DFT results

crystal, system, method, remark, result
free-standing (-111) slab of monoclinic (P21/c) Hf0.5Zr0.5O2 with 6 cation layers, "Hf and Zr in alternate planes, bare, doped with 2 N for O and 1 O vacancy per 44 Å² cell, dopants in the outermost cation layer", one-shot HSE06 on r2SCAN+rVV10 orbitals and geometries, not checked against measurements; the k-mesh can miss a band edge, vacuum level on the side nearer the dopants minus the valence band edge energy 6.48 eV; ionization energy (IE) on the side opposite the dopants 7.41 eV; electron affinity χ on the dopant side 1.68 eV; E_vac − E_CBM at the far surface 2.61 eV; calculated band gap E_g (counting any surface states) 4.80 eV
"freestanding ZrO2 membrane with (111) faces and 5 cation layers, derived from the polar oIII polymorph (Pca2_1)", "polarization along c, 1 OH⁻ adsorbed on the positive surface and 1 H⁺ on the negative surface per 46 Å² cell", r2SCAN+rVV10, the same calculation in HSE06 missed its lab check; sensitive to the arrangement of H; the k-mesh can miss a band edge, "ionisation energy from the bulk band edge (polarisation's positive face) 6.85 eV; IP (bulk VBM, P⁻ surface) 6.47 eV"
free-standing (010) slab of monoclinic (P21/c) HfO2 with 4 cation layers, clean surface, r2SCAN+rVV10, the same calculation in HSE06 missed its lab check; it may have no barrier to the lower form; only metastable; the k-mesh can miss a band edge, ionization energy (IE) from the bulk VBM to the mean vacuum level of the two faces 8.14 eV